crystal & symmetry & theory & remark & result \\
\hline
Mn$_4$ZrP$_2$ & #136 & r2SCAN & - & maximum atomic magnetic moment μ$_{max}$ 2.45 μB; saturation magnetisation μ_0M_s 0.00 T; magnitude of the spin polarization at the Fermi level 0.00 %; energy of the lowest non-ferromagnetic order relative to the ferromagnetic state -112 meV per magnetic atom \\
Ta$_2$NiBa$_3$O$_9$ & #164 & HSE06 & the magnetic order is undecided & maximum atomic magnetic moment μ$_{max}$ 1.75 μB; saturation magnetisation μ_0M_s 0.00 T; energy of the lowest non-ferromagnetic order relative to the ferromagnetic state -1 meV per magnetic atom \\